DFT results

ScSnF$_5$ (Immm, #71)
functional: r²SCAN + SOC
valence-band spin splitting: 0.00 meV
linear spin-splitting coefficient for holes: 0.00 eV Å
conduction-band spin splitting: 0.00 meV
spin-splitting coefficient α for conduction electrons: 0.00 eV Å

KCdZnBr5 (C2/c)
functional: r²SCAN + SOC
valence-band spin splitting: 0.00 meV
linear spin-splitting coefficient for holes: 0.00 eV Å
conduction-band spin splitting: 0.00 meV
spin-splitting coefficient α for conduction electrons: 0.00 eV Å

PtGe$_2$Te$_2$Se$_2$ (C2/m, #12)
functional: r²SCAN + SOC
valence-band spin splitting: 0.00 meV
linear spin-splitting coefficient for holes: 0.00 eV Å
conduction-band spin splitting: 0.00 meV
spin-splitting coefficient α for conduction electrons: 0.00 eV Å

MgCdS$_2$ (P3m1, #156)
functional: r²SCAN + SOC
valence-band spin splitting: 0.00 meV
conduction-band spin splitting: 0.00 meV

La2BiH3 (C2/m)
functional: r²SCAN + SOC
valence-band spin splitting: 0.00 meV
linear spin-splitting coefficient for holes: 0.00 eV Å
conduction-band spin splitting: 0.00 meV
spin-splitting coefficient α for conduction electrons: 0.00 eV Å

NaTlAc2Te4 (P2/m)
functional: r²SCAN + SOC
valence-band spin splitting: 0.00 meV
linear spin-splitting coefficient for holes: 0.00 eV Å
conduction-band spin splitting: 0.00 meV
spin-splitting coefficient α for conduction electrons: 0.00 eV Å

Cs2KCdF5 (Immm)
functional: r²SCAN + SOC
valence-band spin splitting: 0.00 meV
linear spin-splitting coefficient for holes: 0.00 eV Å
conduction-band spin splitting: 0.00 meV
spin-splitting coefficient α for conduction electrons: 0.00 eV Å

LaAuTe2 (Pbcm)
functional: r²SCAN + SOC
valence-band spin splitting: 0.00 meV
linear spin-splitting coefficient for holes: 0.00 eV Å
conduction-band spin splitting: 0.00 meV
spin-splitting coefficient α for conduction electrons: 0.00 eV Å